Computed values

K2SnSe2 [P21/c, no. 14], Cu(Sn)
functional: the study of a defect in HSE06 (with r²SCAN+rVV10's lattice and size correction)
donor level below the CBM (HSE06): 1.20 eV
defect acceptor ionization energy EA − EV calculated with HSE06: 0.61 eV
HSE06 trap depth of the deepest defect level, relative to the nearest band edge: 0.61 eV

Zn2SnGeN4 [Pmn21], Mn on Zn's site
functional: the study of a defect in HSE06 (with r²SCAN's lattice and size correction)
donor level below the CBM (HSE06): 1.35 eV
HSE06 trap depth of the deepest defect level, relative to the nearest band edge: 0.62 eV

CdGa2SnAs4 [I-42m], Ge on Cd's site
functional: a hydrogen-like model (on r²SCAN+rVV10's band mass)
remark: a hydrogen-like estimate
donor level below the CBM (HSE06): 0.00 eV
HSE06 trap depth of the deepest defect level, relative to the nearest band edge: 0.01 eV

zirconium molybdate [C2/m, no. 12], Y(Zr)
functional: the study of a defect in HSE06 (with r²SCAN+rVV10's lattice and size correction)
donor level below the CBM (HSE06): 3.26 eV
defect acceptor ionization energy EA − EV calculated with HSE06: 1.17 eV
HSE06 trap depth of the deepest defect level, relative to the nearest band edge: 1.17 eV

monoclinic ZrO2 [P21/c], interstitial C
functional: the study of a defect in HSE06 (with r²SCAN's lattice and size correction)
donor level below the CBM (HSE06): 1.62 eV
HSE06 trap depth of the deepest defect level, relative to the nearest band edge: 2.37 eV

Al2BiSb [I-42d, no. 122], Ru(Al)
functional: the study of a defect in HSE06 (with r²SCAN's lattice and size correction)
donor level below the CBM (HSE06): 0.82 eV
defect acceptor ionization energy EA − EV calculated with HSE06: 0.80 eV
HSE06 trap depth of the deepest defect level, relative to the nearest band edge: 0.37 eV

SrTi2O5 [Cmcm, no. 63], Va(Sr)
functional: the study of a defect in HSE06 (with r²SCAN's lattice and size correction)
donor level below the CBM (HSE06): 2.58 eV
defect acceptor ionization energy EA − EV calculated with HSE06: 1.55 eV
HSE06 trap depth of the deepest defect level, relative to the nearest band edge: 1.55 eV

SrHfGeO5 [C2/c, no. 15], Nb(Hf)
functional: the study of a defect in HSE06 (with r²SCAN's lattice and size correction)
donor level below the CBM (HSE06): 1.70 eV
defect acceptor ionization energy EA − EV calculated with HSE06: 5.30 eV
HSE06 trap depth of the deepest defect level, relative to the nearest band edge: 1.70 eV

In2GeSe [I-42d, no. 122], Ti(In)
functional: a hydrogen-like model (on r²SCAN's band mass)
remark: a hydrogen-like estimate
donor level below the CBM (HSE06): 0.00 eV
HSE06 trap depth of the deepest defect level, relative to the nearest band edge: 0.00 eV

scheelite strontium tungstate [I41/a, no. 88], Fe(Sr)
functional: the study of a defect in HSE06 (with r²SCAN's lattice and size correction)
donor level below the CBM (HSE06): 4.05 eV
defect acceptor ionization energy EA − EV calculated with HSE06: 5.27 eV
HSE06 trap depth of the deepest defect level, relative to the nearest band edge: 2.09 eV

wollastonite-type calcium metagermanate, Mn(Ge)
functional: the study of a defect in HSE06 (with r²SCAN's lattice and size correction)
donor level below the CBM (HSE06): 3.37 eV
defect acceptor ionization energy EA − EV calculated with HSE06: 3.16 eV
HSE06 trap depth of the deepest defect level, relative to the nearest band edge: 2.33 eV

Zr7O11N2 [P1, no. 1], Mo(Zr)
functional: the study of a defect in HSE06 (with r²SCAN's lattice and size correction)
donor level below the CBM (HSE06): 1.58 eV
defect acceptor ionization energy EA − EV calculated with HSE06: 2.99 eV
HSE06 trap depth of the deepest defect level, relative to the nearest band edge: 1.88 eV

Sc4Ti3O12 [P-1, no. 2], Zn(i)
functional: the study of a defect in HSE06 (with r²SCAN's lattice and size correction)
donor level below the CBM (HSE06): 0.34 eV
HSE06 trap depth of the deepest defect level, relative to the nearest band edge: 1.13 eV

ZnInGeAs3 [Cm, no. 8], Ga(Zn)
functional: a hydrogen-like model (on r²SCAN+rVV10's band mass)
remark: a hydrogen-like estimate
donor level below the CBM (HSE06): 0.00 eV
HSE06 trap depth of the deepest defect level, relative to the nearest band edge: 0.00 eV

ordered CdGeAs1.5P0.5 [C2, no. 5], Se(As)
functional: a hydrogen-like model (on r²SCAN+rVV10's band mass)
remark: a hydrogen-like estimate
donor level below the CBM (HSE06): 0.00 eV
HSE06 trap depth of the deepest defect level, relative to the nearest band edge: 0.00 eV

CdAlSbSe [R3m, no. 160], In(Cd)
functional: a hydrogen-like model (on r²SCAN's band mass)
remark: a hydrogen-like estimate
donor level below the CBM (HSE06): 0.02 eV
HSE06 trap depth of the deepest defect level, relative to the nearest band edge: 0.02 eV